Calculated properties

Within r2SCAN, a Ga atom (bonded to 4 O; 2.51 Å from the defect) at an O vacancy (charge +2; the missing O was bonded to 3 In and 1 Ga; nearest metals In at 2.4 Å, In at 2.4 Å, Ga at 2.5 Å, In at 2.6 Å and Ga at 3.1 Å) in indium gallium oxide (amorphous, 1 In per 1 Ga) (remark: such values missed their lab check; a learned potential made the glass; includes a lasting rearrangement of the glass) is found to have a ⁷¹Ga C_Q of -13.4 MHz and a quadrupolar asymmetry of 0.65.
Within HISS, V_O near the SiO₂/polar-face 4H-SiC interface (model 3) (0.8 Å into the amorphous SiO2 from interface 1, the Si face, (0001), of 4H-SiC against SiO2, at a site bonded to 2 Si) (remark: one site in one model; the same calculation in HSE06 missed its lab check) is found to have an E(+2/0) − EV in terms of the 4H-SiC valence band edge of 0.03 eV.
the reaction Ir(EtCp)(cod)* → Ir(cyclo[C(CHCH3)CHCHCHCH])(cod)* + H* on Ir(211) precovered with 7.7 O per nm² (1.82 nm² cell, cod: 1,5-cyclooctadiene) was studied in RPBE//rev-vdW-DF2 (remark: the clean surface was searched harder than the layer; it binds differently on the clean surface), where its transition-state energy relative to that on the clean surface, both referenced to the gas phase equals 0.72 eV.
Ni(tmeda)Cl adsorbed on Al-terminated Ni2Al3(10-11) (tmeda: tetramethylethylenediamine) was studied in r²SCAN+rVV10//rev-vdW-DF2 (remark: the same calculation in rev-vdW-DF2 missed its lab check), where its formation energy relative to Ni(s), CH₄(g), NH₃(g), HCl(g) and H₂(g) equals 2.16 eV.
A vacancy of Si next to interstitial O in 4H-SiC (P63mc) (on the hexagonal site of Si, net spin 0 μB at charge 0 and 1 μB at charge -1) was studied in HSE06 (remark: the same atoms are lower as another defect; the spin is unsure; may be a broken-symmetry spin state), where its ε(0/-1) − Ev equals 2.02 eV and its Ec − ε(0/-1) equals 1.12 eV.
Within r²SCAN molecular dynamics, one impact of a neutral 25 eV Xe atom on adsorbate-free Mo(110) (incident along the normal, on a line that passes 0.87 Å from Mo at the top and 0.84 Å from Mo 2.1 Å below the top, slab at 0 K, depths below the host's highest atom, negative above it) (remark: one trajectory, not a mean) is found to have a PE gain (t = 60.9 fs) of 8.43 eV, a PE gain (t = 104.4 fs) of 14.26 eV, a PE gain (t = 187.6 fs) of 14.19 eV, a PE gain (t = 271.6 fs) of 7.44 eV, a PE gain (t = 349.6 fs) of 6.71 eV and a PE gain (t = 421.6 fs) of 6.34 eV.
Within transition-state theory on HSE06-D3(BJ)//r²SCAN+rVV10, the etch step (*Ge)GeHF2 + H2O(g) → *GeH + GeHF2(OH)(g) (H2O breaking the last Ge-Ge back bond) on Ge(111), with one H on each top Ge atom (1.25 nm² cell) (remark: r2SCAN+rVV10 missed its lab check on barriers) is found to have a log10 reaction rate (s⁻¹ per free site, from gas, 1 Torr, 25 °C) of -23.6, a log10 reaction rate (s⁻¹ per free site, from gas, 1 Torr, 250 °C) of -12.3, a log10 reaction rate (s⁻¹ per free site, from gas, 1 Torr, 600 °C) of -6.0, a log10 of the rate constant in s⁻¹ for reaction from the adsorbed state at 25 °C of -17.9 and a log10 of the rate constant in s⁻¹ for reaction from the adsorbed state at 250 °C of -5.1.
Within PBEsol on HSE06 geometries, the F-Y pair (F_{O}–Y_{Hf}) in monoclinic hafnium oxide (charge +1, spin 1/2, on the O site with 3 Hf at a mean 2.08 Å, about C1 symmetry, nucleus: Hf with 7 O at 2.04 to 2.25 Å, 3.49 Å from the atom with the most spin) (remark: the isotropic part lacks core polarization) is found to have a ¹⁷⁷Hf Fermi contact hyperfine interaction of -5.22 MHz and an axial part (A∥ − A_iso)/2 of the ¹⁷⁷Hf hyperfine tensor of 0.09 MHz.
Within all-electron r²SCAN ΔSCF on r²SCAN+rVV10 geometries, an F atom (bonded to Ge; one of 4 alike) of gaseous germanium tetrafluoride (GeF4) (isolated molecule) is found to have a ΔBE(F 1s) vs. F bonded to H in HF(g) of -0.45 eV.
The band of the Si-O stretch of OH bonded to Si (mixed with the motion of the slab's own bonds; the higher in wavenumber of 2 such; one mode per cell) at the reacting site before the step O-H* + O-Si(nPr)Cl2* → (O)2Si(nPr)Cl* + HCl (earlier: Si(nPr)Cl3 binds at O-H and loses Cl as HCl) on amorphous SiO₂ with 4.1 OH/nm² (1.5 nm² cell) was studied in rev-vdW-DF2 (remark: one small patch, and a learned potential made the glass), where its avg. bond length (stretching bonds) equals 1.624 Å.
gaseous Rh(SiH2Cl)(hfac)Cl(CO)2 (hfac: hexafluoroacetylacetonate) was studied in ωB97X-D3(BJ) (remark: a species has a lower, rearranged form), where its total dipole moment equals 3.06 D.
Si–N bond cleavage by H₃PO₄ together with H₃O⁺ in the silicon nitride cluster model Si(NHSiH₃)(NH₂)₂-NH₂ in aqueous solution (3 further explicit waters, etchant at 1 mol/L, its parts already together, associative path) was studied in PBE0-D3(BJ)/SMD//B3LYP-D4 (remark: this method missed its lab check), where its complexation free energy at 25 °C (reactant complex minus separated reactants) equals -48.5 kJ/mol, its G(TS1) − G(separated reactants) for Si–O formation at 25 °C equals -27.4 kJ/mol, its free-energy difference at 25 °C (first intermediate, an adduct, minus separated reactants) equals -99.4 kJ/mol, its ΔG(IM2) relative to isolated reactants (adduct, T = 25 °C) equals -100.2 kJ/mol, its ΔG‡(TS2) with respect to the separated reactants for Si–N bond scission at 25 °C equals -64.7 kJ/mol and its Gibbs free energy of the product complex relative to the separated reactants at 25 °C equals -161.8 kJ/mol.
C–H scission of CpH* to (Cp)* and H* over the RuAl(110) facet terminated by aluminum and ruthenium was studied in rev-vdW-DF2 (remark: not checked against measurements), where its surface reaction energy ΔE, each adsorbate in its own cell equals -0.34 eV.
Within G0W0@ωB97X-D3(BJ)//ωB97X-D3(BJ), gaseous RuH(CO)4 (name: tetracarbonylhydridoruthenium) (remark: not checked against measurements) is found to have a binding energy of occupied level 7, counted from the highest, with levels of like energy grouped of 15.9 eV, a binding energy of occupied level 8, counted from the highest, with levels of like energy grouped of 16.2 eV, a binding energy of occupied level 9, counted from the highest, with levels of like energy grouped of 16.6 eV, a binding energy of occupied level 10, counted from the highest, with levels of like energy grouped of 19.2 eV, a binding energy of occupied level 11, counted from the highest, with levels of like energy grouped of 19.5 eV and a binding energy of occupied level 12, counted from the highest, with levels of like energy grouped of 35.2 eV.
Substitutional Mn on the Zr site (Mn_{Zr}) in baddeleyite (zirconia) (net spin 4 μB at charge -1 and 5 μB at charge -2) was studied in HSE06 (remark: such energies were too low in their lab check), where its vertical photoluminescence energy for electron capture at charge -1 equals 0.91 eV and its vertical optical ionization energy, electron to the conduction band, initial charge state -2 equals 3.97 eV.
Within HSE06 on r²SCAN geometries, Be-doped cubic BN (F-43m) with 6.25% of the B sites substituted (5.3×10²¹ cm⁻³) (periodic array of neutral dopants, at the undoped r2SCAN lattice, no spin-orbit coupling) (remark: this method missed its lab check) is found to have a calculated Eg(doped) − Eg(undoped), taken between host-like band edges of -0.151 eV.
SiH2(NHtBu)2 adsorbed on bare Si0.5Ge0.5(100), with buckled dimers (p(2×2)) (coverage 0.41 per nm², intact) was studied in HSE06-D3//r²SCAN+rVV10 (remark: the same calculation in r2SCAN+rVV10 missed its lab check; one random arrangement of the alloy; at best metastable, as a reacted form is lower in r2SCAN+rVV10), where its adsorption energy (negative if bound) equals -1.80 eV.
Within optB88-vdW//rev-vdW-DF2, MoOCl₄ adsorbed on a silicon-terminated Mo₃Si(110) slab precovered with 17.7 molybdenum atoms per nm² (1.35 nm² cell) (remark: the same calculation in rev-vdW-DF2 missed its lab check on clean surfaces; an adsorbed state may be short-lived; it may split as it lands) is found to have an adsorption energy E_ads (negative = bound) of -7.82 eV and a ΔΔE_ads vs. clean surface (positive = weaker binding) of -4.32 eV.
The band of the antisymmetric N-H stretch of NH2 bonded to Hf (3 modes per cell) at the reacting site after the step N-HfCl(NH2)2* + NH3 → N-Hf(NH2)3* + HCl (earlier: HfCl4 binds at N-H and loses Cl as HCl, then NH3 replaces the grafted group's Cl with NH2, releasing HCl (twice)) on β-Si₃N₄(0001) with 6.0 NH₂/nm² and 6.0 NH/nm² (1.5 nm² cell) was studied in r²SCAN+rVV10 (remark: such values missed their lab check in r2SCAN+rVV10; the product may have lower forms), where its harmonic wavenumber of the lowest mode in the band equals 3553 1/cm and its maximum harmonic wavenumber among the band's modes equals 3574 1/cm.
The Zn-Zn pair (Zn_{In}–Zn_{In}) in bixbyite indium oxide (charge -1, spin 1/2, on the In site with 6 O at a mean 2.18 Å and the In site with 6 O at a mean 2.19 Å, about C1 symmetry, nucleus: In with 6 O at 2.13 to 2.25 Å, 2.25 Å from the atom with the most spin) was studied in HSE06 (remark: this charge is never the stable one), where its e²Qq/h of ¹¹⁵In equals 165 MHz, its η_EFG equals 0.63, its net spin within the atom's Voronoi cell equals -0.005 electrons, its atomic s spin population ρs (PAW sphere) equals -0.004 electrons, its p-projected spin magnetization within the atom's PAW sphere equals -0.004 electrons and its d-orbital spin population in the atom's PAW sphere equals 0.001 electrons.
Within r2SCAN, an O atom (neighbours Zn at 1.90 Å (which has 4 O), Zn at 1.96 Å (4 O), Zn at 2.01 Å (3 O), Zn at 2.06 Å (5 O); 3.57 Å from the defect) at an O vacancy holding one H (charge -1; as H on metal; the missing O was bonded to 1 Ga and 3 Zn; nearest metals Zn at 1.8 Å, Zn at 1.9 Å, Zn at 1.9 Å, Ga at 2.3 Å and Zn at 3.2 Å) in gallium zinc oxide (amorphous, 1 Ga per 2 Zn) (remark: such values missed their lab check; a learned potential made the glass; metals trap two of the electrons, and in HSE06 such forms are almost never as stable as charge +1) is found to have a nuclear quadrupole coupling constant C_Q of ¹⁷O of -1.68 MHz and a quadrupolar asymmetry of 0.67.
Within r²SCAN+rVV10, tetragonal (P42/nmc) ZrO2 with Y on 12.5% of the cation sites and compensating vacancies on 3.12% of the O sites (clamped to the polar phase's (001) plane at -2% biaxial strain, in its own lowest orientation, one quasi-random Zr28Y4O62 cell) is found to have a cell volume per cation of 33.53 Å^3 and a mean in-plane stress (tensile positive) of -3.4 GPa.
The Mg-vacancy pair (Mg_{Hf}–V_{O}) in ordered Hf₀.₅Zr₀.₅O₂ (Pc) (polar orthorhombic phase, Hf and Zr in alternate (001) planes, charge +1, spin 1/2, on the O site with 2 Hf and 1 Zr at a mean 2.11 Å, about C1 symmetry, nucleus: O with 1 Hf at 2.09 Å and 2 Zr at 2.09 to 2.15 Å, 2.62 Å from the atom with the most spin) was studied in PBEsol on HSE06 geometries (remark: this charge is never the stable one), where its ¹⁷O hyperfine coupling (Axx + Ayy + Azz)/3 equals -4.01 MHz, its ¹⁷O dipolar hyperfine coupling T (A∥ = a_iso + 2T) equals -8.10 MHz, its quadrupolar coupling constant χ of oxygen-17 equals 1.06 MHz and its net spin within the atom's Voronoi cell equals 0.050 electrons.
Within G0W0@ωB97X-D3(BJ)//ωB97X-D3(BJ), gaseous ZnMe(CH2SiMe3) (name: methyl(trimethylsilylmethyl)zinc) is found to have a binding energy of occupied level 1, counted from the highest, with levels of like energy grouped of 9.1 eV.
The reaction Si-OH + HBr → Si-Br + H2O of one molecule with one Si-OH bond in amorphous SiO₂ network averaging 1/6 OH group per Si atom (model stoichiometry Si₃₆O₇₅H₆) (at one 1.61 Å bond picked as typical, with the attacked Si bonded to 4 O, and the leaving O to 1 H and 1 Si at an angle of 121° to the bond) was studied in PBE0-D3(BJ) on r²SCAN+rVV10 geometries (remark: not checked against measurements; the glass is a bond-switching model; includes a lasting rearrangement of the glass), where its initial-state energy (molecule next to the bond) referenced to the free gas and the bare glass equals -0.44 eV.
A Zn atom (bonded to 4 O; 2.59 Å from the defect) at an O vacancy holding two H (charge +2; as one H on metal and a hydroxyl; the missing O was bonded to 2 Ga and 1 Zn; nearest metals Zn at 1.7 Å, Ga at 1.8 Å, Ga at 3.0 Å, Ga at 3.1 Å and Ga at 3.6 Å) in gallium zinc oxide (amorphous, 1 Ga per 1 Zn) was studied in LAK on r²SCAN geometries (remark: such values missed their lab check; a learned potential made the glass; includes a lasting rearrangement of the glass), where its zinc-67 quadrupolar coupling C_Q equals -14.3 MHz.
Within RPBE, a perfect crystal of L12 Al3Sc (pulled normal to (210) at 0 K with the lateral lattice held and no shear, in its smallest cell, which allows no slip) (remark: not checked against measurements) is found to have an ideal strength in tension, taken as the highest normal stress of 14.5 GPa.
Within PBE0-D3(BJ) on r²SCAN+rVV10 geometries, the reaction Si-CH3 + H2S → Si-SH + CH4 of one molecule with one Si-CH3 bond in a-SiC:H (42 at.% H, Si₄₀C₄₄H₆₀) (at one 1.89 Å bond picked as typical, with the attacked Si bonded to 4 C, and the leaving C to 3 H and 1 Si at angles of 111°, 111° and 112° to the bond) (remark: not checked against measurements; the glass is a bond-switching model) is found to have an initial-state energy (molecule next to the bond) referenced to the free gas and the bare glass of 0.62 eV.
Within binary-encounter-Bethe (BEB) theory on G0W0 levels//ωB97X-D3(BJ), gaseous In(O2CH) (name: (formato)indium) (remark: not checked against measurements) is found to have an electron energy at the peak of the ionisation cross section of 88 eV.
The C-Cl pair (interstitial C and Cl off-centre on a vacant Ru site) in hexagonal Ru (P6₃/mmc) (supercell: 96 sites, separation: 3.51 Å, shared host neighbors: none, Ru neighbors: 6 for C, 3 for Cl) was studied in r2SCAN, where its distance of the chlorine atom from its nominal lattice position equals 0.55 Å.
EtSH adsorbed on Si(111), with one F on each top Si atom (coverage 0.87 per nm², intact) was studied in HSE06-D3//r²SCAN+rVV10 (remark: not checked against measurements; an idealized termination), where its adsorption energy (negative if bound) equals -0.31 eV.
The Hf-Hf pair (Hf_{Al}–Hf_{Al}) in sapphire (alumina) (charge +1, spin 1/2, about D3 symmetry, nucleus: O with 3 Al at 1.85 to 2.00 Å and 1 Hf at 2.01 Å, 2.01 Å from the atom with the most spin, mean of 6 alike) was studied in HSE06 (remark: the sign means little, as η is near 1), where its quadrupolar coupling constant χ of oxygen-17 equals 2.36 MHz and its η_EFG equals 0.91.